Simulation summary

Crystal & System & Method & Remark & q(EF = E_VBM), a-In3GaZn2O8 [e] & q(EF = E_CBM), a-In3GaZn2O8 [e] \\
\hline
extra O atom at an interstitial site near the amorphous HfO2/amorphous In3GaZn2O8 interface & 0.5 Å into the amorphous In3GaZn2O8 layer from interface #2, charge-0 geometry bonded to 1 Hf + 1 O + 2 Zn, charge--2 geometry bonded to 2 Hf + 1 Zn & HISS & one site in one model; shallow levels aren't counted; includes a wider rearrangement of the stack; the defect moves or rebonds away from this site & 0.00 & -2 \\